Formula; Case; Theory; Remark; Result
gas-phase reaction between VOCl3 and SiH2 yielding the insertion product VO(SiH2Cl)Cl2; -; transition-state theory with Eckart tunneling on ωB97M-V//ωB97X-D3(BJ); "this method missed its lab check on rates; overstated, as the saddle lies below the reactants; may be far slower at low pressure"; "log₁₀ reaction probability per collision (100 °C, high-pressure limit) -1.0; log₁₀ reaction probability per collision (200 °C, high-pressure limit) -1.7; log₁₀ reaction probability per collision (300 °C, high-pressure limit) -2.1; log₁₀ reaction probability per collision (400 °C, high-pressure limit) -2.4"
the gas-phase reaction HfCpCl3 + SiH3NHSiH3 → Hf(N(SiH3)2)CpCl2 + HCl; "second reactant: a molecular model of an imide bridge; surface modeled: silicon nitride"; transition-state theory with Eckart tunneling on ωB97M-V//ωB97X-D3(BJ); not checked against measurements; "log₁₀ reaction probability per collision (100 °C, high-pressure limit) -17.4; log₁₀ reaction probability per collision (200 °C, high-pressure limit) -15.3; log₁₀ reaction probability per collision (300 °C, high-pressure limit) -13.9; log₁₀ reaction probability per collision (400 °C, high-pressure limit) -12.9"
gas-phase silylation CoCp(CO)2 + SiH4 → Co(SiH3)(CO)2 + CpH; -; transition-state theory with Eckart tunneling on ωB97M-V//ωB97X-D3(BJ); "not checked against measurements; needs a change of spin, so may be far slower"; "log10 of the per-collision reaction efficiency for the triplet channel at 100 °C in the high-pressure limit -26.2; log10 of the per-collision reaction efficiency for the triplet channel at 200 °C in the high-pressure limit -21.2; log10 of the per-collision reaction efficiency for the triplet channel at 300 °C in the high-pressure limit -17.9; log10 of the per-collision reaction efficiency for the triplet channel at 400 °C in the high-pressure limit -15.6"
the gas-phase reaction Hf(MeCp)2(CH3)2 + cyclo[NHSiH2NHSiH2] → Hf(cyclo[NSiH2NHSiH2])(MeCp)(CH3)2 + MeCpH; "second reactant: a molecular model of a silazane ring of two Si; surface modeled: silicon nitride; MeCpH: 1-methylcyclopentadiene"; transition-state theory with Eckart tunneling on ωB97M-V//ωB97X-D3(BJ); "not checked against measurements; a structure keeps a stray imaginary mode"; "log₁₀ reaction probability per collision (100 °C, high-pressure limit) -23.1; log₁₀ reaction probability per collision (200 °C, high-pressure limit) -19.6; log₁₀ reaction probability per collision (300 °C, high-pressure limit) -17.3; log₁₀ reaction probability per collision (400 °C, high-pressure limit) -15.6"
the gas-phase protolysis IrF6 + CH3OH → Ir(CH3O)F5 + HF; -; transition-state theory with Eckart tunneling on ωB97M-V//ωB97X-D3(BJ); "this method missed its lab check on rates; strong spin-orbit coupling is left out"; "log₁₀ reaction probability per collision (100 °C, high-pressure limit) -13.2; log₁₀ reaction probability per collision (200 °C, high-pressure limit) -11.0; log₁₀ reaction probability per collision (300 °C, high-pressure limit) -9.5; log₁₀ reaction probability per collision (400 °C, high-pressure limit) -8.5"
the gas-phase oxidative addition MoCl4 + SiH4 → MoH(SiH3)Cl4; -; transition-state theory with Eckart tunneling on ωB97M-V//ωB97X-D3(BJ); "this method missed its lab check on rates; part of the path wasn't followed, so the barrier may be higher; needs a change of spin, so may be far slower; may be far slower at low pressure; a path in another spin may be far faster"; "base-10 logarithm of the high-pressure-limit probability of reaction per collision on the singlet potential energy surface at 100 °C -24.1; base-10 logarithm of the high-pressure-limit probability of reaction per collision on the singlet potential energy surface at 200 °C -19.9; base-10 logarithm of the high-pressure-limit probability of reaction per collision on the singlet potential energy surface at 300 °C -17.1; base-10 logarithm of the high-pressure-limit probability of reaction per collision on the singlet potential energy surface at 400 °C -15.2"
clean (100) surface of TiN; "reaction C5H7O2* + H2O → Hacac + OH* at a full inhibitor layer of acetylacetone (enol) (bound by Hacac → C5H7O2* + ½ H2; 3.4 per nm²), 1.78 nm² supercell, gas pressure 10 Pa"; transition-state theory on optB88-vdW//r²SCAN+rVV10; "r2SCAN+rVV10 missed its lab check on layers' densities and losses; no saddle was found"; log10 of the reactive sticking probability at 250 °C -6.1
the gas-phase protolysis Ni(CH2CHCH2)2 + HCl → Ni(CH2CHCH2)Cl + CH3CHCH2; -; transition-state theory with Eckart tunneling on ωB97M-V//ωB97X-D3(BJ); this method missed its lab check on rates; "log₁₀ reaction probability per collision (100 °C, high-pressure limit) -9.4; log₁₀ reaction probability per collision (200 °C, high-pressure limit) -8.3; log₁₀ reaction probability per collision (300 °C, high-pressure limit) -7.4; log₁₀ reaction probability per collision (400 °C, high-pressure limit) -6.9"
amorphous Al2O3 with 7.2 OH per 100 Å² of surface; reaction O-H* + HfCp2Cl2 → O-Hf(C5H5)2Cl* + HCl (HfCp2Cl2 = dichlorobis(cyclopentadienyl)hafnium), 1.11 nm² supercell, gas pressure 10 Pa; transition-state theory on ωB97M-V//r²SCAN+rVV10; "r2SCAN+rVV10 missed its lab check on sticking probabilities; no saddle was found; one patch of a glass that a learned potential made; the slab has a lower form; with estimated vibrations"; log10 of the reactive sticking probability at 250 °C 0.0
hydroxylated m-ZrO2(-111) with 4.5 bridging OH/nm²; reaction O-H* + Mo(NtBu)2(NMe2)2 → O-Mo(NtBu)2(NMe2)* + HNMe2 (Mo(NtBu)2(NMe2)2 = bis(tert-butylimido)bis(dimethylamido)molybdenum), 1.33 nm² supercell, gas pressure 10 Pa; transition-state theory on r²SCAN+rVV10; "this method missed its lab check on sticking probabilities; a lower path may exist"; log10 of the reactive sticking probability at 250 °C 0.0
gas-phase reaction of WCl5 with (CH3)3CNH2 to form W((CH3)3CNH)Cl4 by proton transfer and HCl elimination; -; transition-state theory with Eckart tunneling on ωB97M-V//ωB97X-D3(BJ); "this method missed its lab check on rates; strong spin-orbit coupling is left out"; "log₁₀ reaction probability per collision (100 °C, high-pressure limit) -7.6; log₁₀ reaction probability per collision (200 °C, high-pressure limit) -7.3; log₁₀ reaction probability per collision (300 °C, high-pressure limit) -7.0; log₁₀ reaction probability per collision (400 °C, high-pressure limit) -6.8"
amorphous SiO2 with 4.1 OH per nm²; "reaction [C5H13O2Si]* + Ru(PhEt)(Et-chd) → [C5H13O2Si]Ru(PhEt)* + Et-chd (Ru(PhEt)(Et-chd) = (1-ethyl-1,4-cyclohexadiene)(ethylbenzene)ruthenium) at a full inhibitor layer of trimethoxy(propyl)silane (bound by Si(nPr)(OMe)3 + H* → SiC5H13O2* + CH4O; 2.8 per nm²), 1.45 nm² cell, gas at 10 Pa"; transition-state theory on r²SCAN+rVV10; "not checked against measurements; from a constrained structure, not a true saddle; one patch of a glass that a learned potential made; the constraint may raise the top; the slab has a lower form; the true top may be higher; with estimated vibrations"; log10 of the reactive sticking probability at 250 °C -30.3
gas-phase reaction Al(CH3)3 + Si(OOH)(OSiH3)3 → Al(OOSi(OSiH3)3)(CH3)2 + CH4; "second reactant: a molecular model of a hydroperoxide; surface modeled: silica"; transition-state theory with Eckart tunneling on ωB97M-V//ωB97X-D3(BJ); "not checked against measurements; another of the model's groups binds in the highest saddle, which may lie too low; overstated, as the saddle lies below the reactants"; "log₁₀ reaction probability per collision (100 °C, high-pressure limit) -1.9; log₁₀ reaction probability per collision (200 °C, high-pressure limit) -3.0; log₁₀ reaction probability per collision (300 °C, high-pressure limit) -3.7; log₁₀ reaction probability per collision (400 °C, high-pressure limit) -4.2"
SiH2I2 + CH3 → SiHI2 + CH4 (abstraction, gas phase); -; transition-state theory with Eckart tunneling on ωB97M-V//ωB97X-D3(BJ); -; "log₁₀ reaction probability per collision (100 °C, high-pressure limit) -5.6; log₁₀ reaction probability per collision (200 °C, high-pressure limit) -5.1; log₁₀ reaction probability per collision (300 °C, high-pressure limit) -4.7; log₁₀ reaction probability per collision (400 °C, high-pressure limit) -4.5"
clean (110) facet of Mo; reaction TaCl5 → TaCl2* + Cl* + Cl* + Cl* (in which further bonds part too), 1.12 nm² supercell, gas pressure 10 Pa; transition-state theory on r²SCAN+rVV10; "this method missed its lab check on sticking probabilities; a higher saddle may lie on the way; an upper limit; no saddle was found"; log10 of the reactive sticking probability at 250 °C 0.0
amorphous HfO2 with 6.7 OH per 100 Å² of surface; reaction OH* + tBuCOOH → O2CtBu* + H2O (tBuCOOH = pivalic acid), 1.19 nm² supercell, gas pressure 10 Pa; transition-state theory on HSE06-D3(BJ)//r²SCAN+rVV10; "r2SCAN+rVV10 missed its lab check on sticking probabilities; an upper limit; no saddle was found; one patch of a glass that a learned potential made; with estimated vibrations"; log10 of the reactive sticking probability at 250 °C 0.0